DFT results

A Zn atom (neighbours O at 1.99, 2.02 and 2.16 Å; H at 1.72 and 1.96 Å; nearest metal In at 2.87 Å; 1.72 Å from the defect) at an O vacancy holding two H (charge 0; as two H on metals; the missing O was bonded to 3 In and 1 Zn; nearest metals In at 1.8 Å, Zn at 2.0 Å, In at 2.2 Å, In at 2.6 Å and Ga at 3.5 Å) in amorphous InGaZnO4 was studied in DFT-r2SCAN (remark: such values missed their lab check; a learned potential made the glass; includes a lasting rearrangement of the glass), where its nuclear quadrupole coupling constant C_Q of ⁶⁷Zn equals 33.9 MHz and its ηQ equals 0.55. A Zn atom (bonded to 4 O at 1.96 to 2.00 Å) in a-InGaZnO (In:Ga:Zn = 1:1:2) (quenched, defect-free, sample ID 3) was studied in LAK on r2SCAN geometries (remark: such values missed their lab check; a learned potential made the glass), where its nuclear quadrupole coupling constant C_Q of ⁶⁷Zn equals -16.1 MHz. A Zn atom (bonded to 4 O; 3.44 Å from the defect) at interstitial H (charge -1; as a hydroxyl; nearest metals Zn at 2.4 Å, Ga at 2.5 Å, Zn at 3.0 Å, In at 3.2 Å and Ga at 3.3 Å) in a-InGaZnO (In:Ga:Zn = 4:2:3) was studied in LAK on r2SCAN geometries (remark: such values missed their lab check; a learned potential made the glass; it may ionize in a larger cell; metals trap two of the electrons, and in HSE06 such forms are almost never as stable as charge +1; includes a lasting rearrangement of the glass), where its nuclear quadrupole coupling constant C_Q of ⁶⁷Zn equals 27.5 MHz. A Zn atom (bonded to 4 O; 2.64 Å from the defect) at an O vacancy (charge +2; the missing O was bonded to 2 In and 2 Zn; nearest metals Zn at 1.8 Å, Zn at 2.4 Å, In at 2.6 Å, Zn at 2.6 Å and In at 2.7 Å) in a-In-Zn-O (cation ratio In:Zn = 1:3) was studied in DFT-r2SCAN (remark: such values missed their lab check; a learned potential made the glass; the sign means little, as η is near 1), where its nuclear quadrupole coupling constant C_Q of ⁶⁷Zn equals -17.7 MHz and its ηQ equals 0.98. A Zn atom (bonded to 4 O; 3.46 Å from the defect) at an O vacancy holding one H (charge +1; as H on metal; the missing O was bonded to 2 In and 2 Zn; nearest metals Zn at 1.9 Å, In at 2.1 Å, In at 2.3 Å, Zn at 2.9 Å and Zn at 3.5 Å) in amorphous In-Zn oxide (In:Zn = 1:2) was studied in LAK on r2SCAN geometries (remark: such values missed their lab check; a learned potential made the glass), where its nuclear quadrupole coupling constant C_Q of ⁶⁷Zn equals 28.9 MHz. Within HSE06 on r2SCAN geometries, a Zn atom (neighbours O at 1.92 and 1.92 Å; H at 1.55 Å; nearest metal Zn at 2.90 Å; 1.55 Å from the defect) at an O vacancy holding two H (charge 0; as two H on metals; the missing O was bonded to 1 In and 2 Zn; nearest metals Zn at 2.2 Å, In at 2.2 Å, Zn at 2.4 Å, In at 2.9 Å and Zn at 3.2 Å) in a-InGaZnO (In:Ga:Zn = 2:1:3) (remark: such values missed their lab check; a learned potential made the glass) is found to have a nuclear quadrupole coupling constant C_Q of ⁶⁷Zn of 58.5 MHz and a ηQ of 0.43. A Zn atom (bonded to 4 O; 2.25 Å from the defect) at an O vacancy holding one H (charge -1; as H on metal; the missing O was bonded to 4 In; nearest metals In at 1.9 Å, In at 2.1 Å, In at 2.3 Å, In at 2.6 Å and Zn at 3.1 Å) in a-In-Zn-O (cation ratio In:Zn = 1:1) was studied in DFT-r2SCAN (remark: such values missed their lab check; a learned potential made the glass; it may ionize in a larger cell; metals trap two of the electrons, and in HSE06 such forms are almost never as stable as charge +1), where its nuclear quadrupole coupling constant C_Q of ⁶⁷Zn equals 15.9 MHz and its ηQ equals 0.21. Within DFT-r2SCAN, a Zn atom (bonded to 4 O at 1.90 to 2.06 Å) in a-InGaZnO (In:Ga:Zn = 1:3:2) (quenched, defect-free, sample ID 5) (remark: such values missed their lab check; a learned potential made the glass) is found to have a nuclear quadrupole coupling constant C_Q of ⁶⁷Zn of -24.2 MHz and a ηQ of 0.28. A Zn atom (bonded to 4 O; 3.73 Å from the defect) at an O vacancy (charge 0; the missing O was bonded to 1 In, 1 Ga and 1 Zn; nearest metals Zn at 1.5 Å, Ga at 1.7 Å, In at 2.1 Å, Ga at 2.9 Å and Zn at 3.5 Å) in a-InGaZnO (In:Ga:Zn = 2:1:1) was studied in DFT-r2SCAN (remark: such values missed their lab check; a learned potential made the glass), where its nuclear quadrupole coupling constant C_Q of ⁶⁷Zn equals 27.7 MHz and its ηQ equals 0.74. A Zn atom (with a share of the trapped electrons; neighbours O at 2.00, 2.05 and 2.46 Å; nearest metal Zn at 2.51 Å; 1.84 Å from the defect) at an O vacancy (charge 0; the missing O was bonded to 2 In and 2 Zn; nearest metals Zn at 1.7 Å, Zn at 1.8 Å, In at 2.4 Å, In at 2.7 Å and Zn at 2.7 Å) in a-InGaZnO (In:Ga:Zn = 5:1:3) was studied in DFT-r2SCAN (remark: such values missed their lab check; a learned potential made the glass), where its nuclear quadrupole coupling constant C_Q of ⁶⁷Zn equals 30.5 MHz and its ηQ equals 0.61. Within DFT-r2SCAN, a Zn atom (bonded to 4 O; 3.44 Å from the defect) at interstitial H (charge -1; as H on metal; nearest metals Ga at 1.5 Å, Zn at 2.2 Å, Zn at 2.3 Å, Zn at 2.9 Å and Zn at 3.4 Å) in amorphous Ga-Zn oxide (Ga:Zn = 1:2) (remark: such values missed their lab check; a learned potential made the glass; usually not the lowest form at this charge) is found to have a nuclear quadrupole coupling constant C_Q of ⁶⁷Zn of 40.2 MHz and a ηQ of 0.45. A Zn atom (bonded to 4 O at 1.90 to 2.06 Å) (the higher in coupling of 2 such) in a-InGaZnO (In:Ga:Zn = 5:1:6) (quenched, defect-free, sample ID 2) was studied in r2SCAN with semicore states (remark: such values missed their lab check; a learned potential made the glass), where its nuclear quadrupole coupling constant C_Q of ⁶⁷Zn equals 21.5 MHz. A Zn atom (bonded to 4 O; 4.00 Å from the defect) at interstitial H (charge -1; as a hydroxyl; nearest metals Ga at 2.3 Å, In at 2.4 Å, In at 2.4 Å, Zn at 2.5 Å and Ga at 2.5 Å) in amorphous In-Ga-Zn oxide (In:Ga:Zn = 2:2:1) was studied in LAK on r2SCAN geometries (remark: such values missed their lab check; a learned potential made the glass; it may ionize in a larger cell; metals trap two of the electrons, and in HSE06 such forms are almost never as stable as charge +1), where its nuclear quadrupole coupling constant C_Q of ⁶⁷Zn equals -23.9 MHz. Within LAK on r2SCAN geometries, a Zn atom (bonded to 4 O; 3.84 Å from the defect) at interstitial H (charge -1; as a hydroxyl; nearest metals Zn at 2.3 Å, Zn at 2.4 Å, Ga at 2.4 Å, Zn at 2.7 Å and Zn at 2.9 Å) in a-InGaZnO (In:Ga:Zn = 1:3:6) (remark: such values missed their lab check; a learned potential made the glass; metals trap two of the electrons, and in HSE06 such forms are almost never as stable as charge +1; the sign means little, as η is near 1) is found to have a nuclear quadrupole coupling constant C_Q of ⁶⁷Zn of -28.6 MHz. A Zn atom (with a share of the trapped electrons; neighbours O at 1.89, 1.98 and 2.06 Å; nearest metal Zn at 2.46 Å; 2.44 Å from the defect) at interstitial H (charge -1; as a hydroxyl; nearest metals Zn at 2.4 Å, Zn at 2.5 Å, Zn at 2.5 Å, Zn at 2.5 Å and Zn at 2.6 Å) in a-In-Zn-O (cation ratio In:Zn = 1:5) was studied in HSE06 on r2SCAN geometries (remark: such values missed their lab check; a learned potential made the glass; it may ionize in a larger cell; metals trap two of the electrons, and in HSE06 such forms are almost never as stable as charge +1; the sign means little, as η is near 1), where its nuclear quadrupole coupling constant C_Q of ⁶⁷Zn equals 25.0 MHz and its ηQ equals 0.87. A Zn atom (bonded to 4 O at 1.95 to 2.18 Å) in a-Ga-Zn-O (cation ratio Ga:Zn = 1:5) (quenched, defect-free, sample ID 2) was studied in LAK on r2SCAN geometries (remark: such values missed their lab check; a learned potential made the glass), where its nuclear quadrupole coupling constant C_Q of ⁶⁷Zn equals 20.8 MHz. Within DFT-r2SCAN, a Zn atom (bonded to 4 O at 1.91 to 2.05 Å) in amorphous In-Ga-Zn oxide (In:Ga:Zn = 3:1:2) (defect-free, quenched sample 7) (remark: such values missed their lab check; a learned potential made the glass) is found to have a nuclear quadrupole coupling constant C_Q of ⁶⁷Zn of 32.6 MHz and a ηQ of 0.24. A Zn atom (bonded to 4 O; to 5 O without the defect; 2.38 Å from the defect) at interstitial H (charge -1; as a hydroxyl; nearest metals In at 2.3 Å, Zn at 2.4 Å, In at 2.6 Å, In at 2.7 Å and In at 3.4 Å) in a-InGaZnO (In:Ga:Zn = 4:1:1) was studied in HSE06 on r2SCAN geometries (remark: such values missed their lab check; a learned potential made the glass; it may ionize in a larger cell; metals trap two of the electrons, and in HSE06 such forms are almost never as stable as charge +1; includes a lasting rearrangement of the glass), where its nuclear quadrupole coupling constant C_Q of ⁶⁷Zn equals 29.9 MHz. A Zn atom (bonded to 4 O; 3.87 Å from the defect) at an O vacancy (charge +2; the missing O was bonded to 1 In, 1 Ga and 2 Zn; nearest metals Ga at 2.0 Å, Zn at 2.1 Å, Zn at 2.6 Å, In at 2.7 Å and Zn at 3.2 Å) in amorphous In-Ga-Zn oxide (In:Ga:Zn = 1:1:4) was studied in HSE06 on r2SCAN geometries (remark: such values missed their lab check; a learned potential made the glass; includes a lasting rearrangement of the glass), where its nuclear quadrupole coupling constant C_Q of ⁶⁷Zn equals -16.1 MHz.